Crystal, Case, Functional, Remark, ΔH(298 K) relative to separated reactants [kJ mol⁻¹]
the product complex of the gas-phase ligand exchange SiH2Cl2 + Al(CH3)3 → SiHCl2CH3 + AlH(CH3)2, singlet, ωB97M-V//ωB97X-D3(BJ), not checked against measurements, -49.0
pre-reaction complex of the gas-phase ligand exchange InCl3 + SiH3N(CH3)2 → In(N(CH3)2)Cl2 + SiH3Cl, S = 0, r²SCAN-D4//ωB97X-D3(BJ), not checked against measurements, -119.8
the reactant complex of the gas-phase reaction WCl5 + cyclo[NHSiH2NHSiH2] → W(NHSiH2NHSiH2Cl)Cl4, doublet; second reactant: a molecular model of a silazane ring of two Si; surface modeled: silicon nitride, PW6B95-D3(BJ)//ωB97X-D3(BJ), not checked against measurements; a structure keeps a stray imaginary mode; strong spin-orbit coupling is left out, -105.5
ligand-transfer intermediate in the gas-phase reaction TaBr5 + AlH(CH3)2 → TaHBr4 + Al(CH3)2Br, "singlet, both breaking and forming bonds present", r²SCAN-D4//ωB97X-D3(BJ), not checked against measurements, -134.6
reactant complex of the gas-phase abstraction Ir(EtCp)(chd) + H → Ir(cyclo[C(CHCH3)CHCHCHCH])(chd) + H2, "doublet; chd: 1,3-cyclohexadiene", r²SCAN-D4//ωB97X-D3(BJ), not checked against measurements, -4.0
ligand-transfer intermediate in the gas-phase reaction ZrF4 + BH3 → ZrHF3 + BH2F, "singlet, both breaking and forming bonds present", r²SCAN-D4//ωB97X-D3(BJ), not checked against measurements, -72.7
prereactive complex in the gas-phase abstraction reaction of ReF6 with SiH3 forming ReF5 and SiH3F, triplet spin state, PW6B95-D3(BJ)//ωB97X-D3(BJ), not checked against measurements; strong spin-orbit coupling is left out, -11.1
ligand-transfer intermediate in the gas-phase reaction RhCl(CO)2 + Zn(C2H5)2 → Rh(C2H5)(CO)2 + Zn(C2H5)Cl, "singlet, both breaking and forming bonds present", PW6B95-D3(BJ)//ωB97X-D3(BJ), not checked against measurements, -160.8
pre-reactive complex for the protonolysis reaction MoCl5 + CH3OH → Mo(CH3O)Cl4 + HCl in the gas phase, spin doublet, ωB97M-V//ωB97X-D3(BJ), not checked against measurements, -70.4
the reactant complex of the gas-phase abstraction ZnCl2 + CH3 → ZnCl + CH3Cl, doublet, PBE0-D3(BJ)//ωB97X-D3(BJ), not checked against measurements, -30.0
the reactant complex of the gas-phase ligand exchange MoH2Cp2 + Al(CH3)2Cl → MoHCp2Cl + AlH(CH3)2, singlet, PW6B95-D3(BJ)//ωB97X-D3(BJ), not checked against measurements, -97.3
the product complex of the gas-phase protolysis Ru(C2H5)Cp(CO)2 + N2H4 → Ru(NH2NH)(C2H5)(CO)2 + CpH, singlet, ωB97M-V//ωB97X-D3(BJ), not checked against measurements, 71.7